With r2SCAN+U shifted to the HSE06 gap, we obtain for monoclinic PbCoSe2O8 (C2/m, monoclinic) an index of refraction at 8° to the b-axis for a wavelength of 589 nm of 1.90, a refractive index at 589 nm in a direction 8° from the a axis of 1.91 and a refractive index at 589 nm nearly normal to the ab plane of 1.96.